Calculated properties

| crystal | space group | case | theory | result |
|---|---|---|---|---|
| MgVRu2 | P4/mmm | (110) surface, 8.4 Å film | PET-MAD-S 1.6 (machine-learned potential) | surface energy per unit area 2.4 J/m^2 |
| BiInNi2O6 | R3 | Pb substituting for Bi, 1 in 4 | DFT (r2SCAN) | D(E) averaged from about 0.4 eV below to about 0.4 eV above EF 0.253 states/eV per atom; spin polarisation in the vicinity of the Fermi level 55.83 %; total magnetization of the cell 9.004 μ_B; largest on-site spin moment 1.402 μ_B |